Computed values

monoclinic HfO2 (P21/c), Lu on Hf's site next to a vacancy of O, charge -1, on the O site with 4 Hf at 2.14 to 2.25 Å, atom: Lu with 6 O at 2.14 to 2.29 Å, part of the defect by PBEsol ΔSCF on r2SCAN geometries (remark: such values missed their lab check, which had only other elements) -> Lu 4d core-level binding energy shift relative to substitutional Lu on the Hf site in charge state -1 -0.14 eV